First-principles data

Calculations on Mo_Cd in wurtzite cadmium selenide (space group P63mc, hexagonal) (atoms exchanged with reservoirs of the pure elements) with rev-vdW-DF2 with HSE06 band edges (remark: not checked against measurements) yield a formation energy with the Fermi level at midgap of 2.27 eV and a favored charge state for the Fermi level at the gap center of 2 e.
Calculations on interstitial K in alpha-MoO3 (space group Pnma) (with the pure elements as reservoirs) with r²SCAN+rVV10 with HSE06 band edges (remark: a lower state may be missing; not converged with the cell's size; not checked against measurements) yield a formation energy with the Fermi level at midgap of -1.31 eV and a favored charge state for the Fermi level at the gap center of 1 e.
Calculations on C_Ge in zinc-blende GeSi (atoms exchanged with reservoirs of the pure elements) with HSE06 (remark: not checked against measurements) yield a formation energy with the Fermi level at midgap of 1.83 eV, a favored charge state for the Fermi level at the gap center of 0.00 e and a defect formation energy at the valence band maximum (q = 0) of 1.83 eV.
Calculations on Y on Al's site in α-AlF3 (space group R-3c) (with the pure elements as reservoirs) with r²SCAN with HSE06 band edges (remark: not converged with the cell's size; not checked against measurements) yield a formation energy with the Fermi level at midgap of -0.90 eV and a favored charge state for the Fermi level at the gap center of 0.00 e.
With rev-vdW-DF2 with HSE06 band edges, we obtain for Cl_S in 1T-hafnium disulfide (atoms exchanged with reservoirs of the pure elements) (remark: not checked against measurements) a formation energy with the Fermi level at midgap of -0.82 eV and a favored charge state for the Fermi level at the gap center of 1 e.
Calculations on Li on Sn's site in alpha-SnO (space group P4/nmm) (with the pure elements as reservoirs) with rev-vdW-DF2 with HSE06 band edges (remark: an unsure finite-size correction; not checked against measurements) yield a formation energy with the Fermi level at midgap of -1.42 eV and a favored charge state for the Fermi level at the gap center of -1 e.
With rev-vdW-DF2 with HSE06 band edges, we obtain for Al_i in ZnTe (zinc telluride) (space group F-43m, cubic) (atoms exchanged with reservoirs of the pure elements) (remark: a lower state may be missing; the guest may have taken a host atom's site; not checked against measurements) a formation energy with the Fermi level at midgap of 2.13 eV and a favored charge state for the Fermi level at the gap center of 1 e.
With HSE06, we obtain for interstitial H in ferroelectric LiTaO3 (space group R3c) (with the pure elements as reservoirs) (remark: a lower state may be missing; not checked against measurements) a formation energy with the Fermi level at midgap of -0.64 eV, a favored charge state for the Fermi level at the gap center of 1 e, a defect formation energy at the valence band maximum (q = +1) of -3.38 eV and a defect formation energy at the valence band maximum (q = -1) of 6.04 eV.
Calculations on Cl_i in zinc-blende indium arsenide (space group F-43m, cubic) (atoms exchanged with reservoirs of the pure elements) with rev-vdW-DF2 with HSE06 band edges (remark: a lower state may be missing; not checked against measurements) yield a formation energy with the Fermi level at midgap of 0.26 eV and a favored charge state for the Fermi level at the gap center of 1 e.
With r²SCAN with HSE06 band edges, we obtain for interstitial Co in monoclinic ZrO2 (space group P21/c) (with the pure elements as reservoirs) (remark: a lower state may be missing; not checked against measurements) a formation energy with the Fermi level at midgap of 1.41 eV and a favored charge state for the Fermi level at the gap center of 2 e.
With HSE06, we obtain for I_Te in trigonal tellurium (space group P3121, trigonal) (atoms exchanged with reservoirs of the pure elements) (remark: an unsure finite-size correction; not checked against measurements) a formation energy with the Fermi level at midgap of 0.53 eV, a favored charge state for the Fermi level at the gap center of 1 e, a defect formation energy at the valence band maximum (q = +1) of 0.17 eV and a defect formation energy at the valence band maximum (q = 0) of 0.80 eV.
Calculations on Rh_C in 3C-silicon carbide (atoms exchanged with reservoirs of the pure elements) with HSE06 (remark: a hybrid suits this metal reservoir poorly; not checked against measurements) yield a formation energy with the Fermi level at midgap of 2.77 eV, a favored charge state for the Fermi level at the gap center of 1 e and a defect formation energy at the valence band maximum (q = +1) of 1.66 eV.
With r²SCAN with HSE06 band edges, we obtain for Mg_i in ζ-niobium pentoxide (atoms exchanged with reservoirs of the pure elements) (remark: a lower state may be missing; not checked against measurements) a formation energy with the Fermi level at midgap of -5.32 eV and a favored charge state for the Fermi level at the gap center of 2 e.
Calculations on Ta_Al in zinc-blende aluminum phosphide (atoms exchanged with reservoirs of the pure elements) with HSE06 (remark: a hybrid suits this metal reservoir poorly; not checked against measurements) yield a formation energy with the Fermi level at midgap of 2.42 eV, a favored charge state for the Fermi level at the gap center of 1 e, a defect formation energy at the valence band maximum (q = +2) of 0.59 eV, a defect formation energy at the valence band maximum (q = +1) of 1.28 eV and a defect formation energy at the valence band maximum (q = 0) of 2.60 eV.
With rev-vdW-DF2 with HSE06 band edges, we obtain for Ni_i in zinc-blende gallium arsenide (space group F-43m, cubic) (atoms exchanged with reservoirs of the pure elements) (remark: a lower state may be missing; not checked against measurements) a formation energy with the Fermi level at midgap of 1.54 eV and a favored charge state for the Fermi level at the gap center of 0.00 e.
Calculations on Al_Sn in cassiterite (tin dioxide) (atoms exchanged with reservoirs of the pure elements) with rev-vdW-DF2 with HSE06 band edges (remark: not checked against measurements) yield a formation energy with the Fermi level at midgap of -1.66 eV and a favored charge state for the Fermi level at the gap center of -1 e.
With rev-vdW-DF2 with HSE06 band edges, we obtain for W_Mo in alpha-molybdenum ditelluride (atoms exchanged with reservoirs of the pure elements) (remark: not checked against measurements) a formation energy with the Fermi level at midgap of 0.60 eV and a favored charge state for the Fermi level at the gap center of 0.00 e.
Calculations on Mg_Pb in tetragonal lead titanate (atoms exchanged with reservoirs of the pure elements) with HSE06 (remark: not checked against measurements) yield a formation energy with the Fermi level at midgap of -2.53 eV, a favored charge state for the Fermi level at the gap center of 0.00 e and a defect formation energy at the valence band maximum (q = 0) of -2.53 eV.
Calculations on C_N in w-aluminum nitride (atoms exchanged with reservoirs of the pure elements) with rev-vdW-DF2 with HSE06 band edges (remark: not checked against measurements) yield a formation energy with the Fermi level at midgap of 4.01 eV and a favored charge state for the Fermi level at the gap center of -1 e.
Calculations on Ga on Hf's site in HfZrO4 (space group P-1) (an ordered alloy, with the pure elements as reservoirs) with rev-vdW-DF2 with HSE06 band edges (remark: not checked against measurements) yield a formation energy with the Fermi level at midgap of 6.12 eV and a favored charge state for the Fermi level at the gap center of -1 e.
Calculations on Ni_i in tetragonal barium titanate (space group P4mm, tetragonal) (atoms exchanged with reservoirs of the pure elements) with r²SCAN with HSE06 band edges (remark: the perfect host is probably unstable at 0 K; a lower state may be missing; not checked against measurements) yield a formation energy with the Fermi level at midgap of 0.99 eV and a favored charge state for the Fermi level at the gap center of 2 e.
With HSE06, we obtain for Sb_Ga in wurtzite gallium nitride (atoms exchanged with reservoirs of the pure elements) (remark: not checked against measurements) a formation energy with the Fermi level at midgap of 2.98 eV, a favored charge state for the Fermi level at the gap center of 2 e, a defect formation energy at the valence band maximum (q = +2) of -0.23 eV, a defect formation energy at the valence band maximum (q = +1) of 2.42 eV and a defect formation energy at the valence band maximum (q = 0) of 5.14 eV.
Calculations on Cu_i in corundum-type gallium oxide (atoms exchanged with reservoirs of the pure elements) with r²SCAN with HSE06 band edges (remark: a lower state may be missing; not checked against measurements) yield a formation energy with the Fermi level at midgap of 2.36 eV and a favored charge state for the Fermi level at the gap center of 2 e.
Calculations on B on Al's site in α-Al2O3 (space group R-3c) (with the pure elements as reservoirs) with r²SCAN with HSE06 band edges (remark: not checked against measurements) yield a formation energy with the Fermi level at midgap of 3.66 eV and a favored charge state for the Fermi level at the gap center of 0.00 e.
Calculations on C_O in zircon-type hafnium silicate (atoms exchanged with reservoirs of the pure elements) with HSE06 (remark: not checked against measurements) yield a formation energy with the Fermi level at midgap of 8.95 eV, a favored charge state for the Fermi level at the gap center of -1 e, a defect formation energy at the valence band maximum (q = +4) of -2.22 eV, a defect formation energy at the valence band maximum (q = 0) of 8.98 eV, a defect formation energy at the valence band maximum (q = -1) of 12.56 eV and a defect formation energy at the valence band maximum (q = -2) of 17.26 eV.
With r²SCAN+rVV10 with HSE06 band edges, we obtain for Mo_Al in In3AlAs4 (space group P-43m, cubic) (ordered compound, μi set to the pure elements) (remark: not checked against measurements) a formation energy with the Fermi level at midgap of 2.51 eV and a favored charge state for the Fermi level at the gap center of 1 e.
With HSE06, we obtain for Cu_Si in GeSi3 (space group P-4m2, tetragonal) (ordered alloy, 2g site coordinated by 2 Si and 2 Ge (mean distance 2.38 Å), elemental reservoirs) (remark: not checked against measurements) a formation energy with the Fermi level at midgap of 2.50 eV, a favored charge state for the Fermi level at the gap center of -1 e, a defect formation energy at the valence band maximum (q = 0) of 2.50 eV, a defect formation energy at the valence band maximum (q = -1) of 2.96 eV and a defect formation energy at the valence band maximum (q = -2) of 3.79 eV.
Calculations on S_O in α-tellurium dioxide (space group P41212, tetragonal) (atoms exchanged with reservoirs of the pure elements) with r²SCAN with HSE06 band edges (remark: not checked against measurements) yield a formation energy with the Fermi level at midgap of 2.74 eV and a favored charge state for the Fermi level at the gap center of 0.00 e.
With r²SCAN with HSE06 band edges, we obtain for Si_Hf in tetragonal hafnium oxide (atoms exchanged with reservoirs of the pure elements) (remark: not checked against measurements) a formation energy with the Fermi level at midgap of 3.42 eV and a favored charge state for the Fermi level at the gap center of 0.00 e.
Calculations on W_Y in bixbyite yttrium oxide (Wyckoff 8a site with 6 O neighbours, mean distance 2.28 Å, chemical potentials set to the elemental phases) with HSE06 (remark: a hybrid suits this metal reservoir poorly; not checked against measurements) yield a formation energy with the Fermi level at midgap of 4.95 eV, a favored charge state for the Fermi level at the gap center of 2 e, a defect formation energy at the valence band maximum (q = +3) of -3.44 eV, a defect formation energy at the valence band maximum (q = +2) of -0.71 eV, a defect formation energy at the valence band maximum (q = +1) of 2.83 eV and a defect formation energy at the valence band maximum (q = 0) of 6.91 eV.
Calculations on Cd_La in hexagonal lanthanum oxide (space group P-3m1, trigonal) (atoms exchanged with reservoirs of the pure elements) with rev-vdW-DF2 with HSE06 band edges (remark: not checked against measurements) yield a formation energy with the Fermi level at midgap of 6.02 eV and a favored charge state for the Fermi level at the gap center of -1 e.
With r²SCAN with HSE06 band edges, we obtain for P_In in InAl7N8 (space group Cm, monoclinic) (ordered compound, μi set to the pure elements) (remark: not checked against measurements) a formation energy with the Fermi level at midgap of -1.39 eV and a favored charge state for the Fermi level at the gap center of 2 e.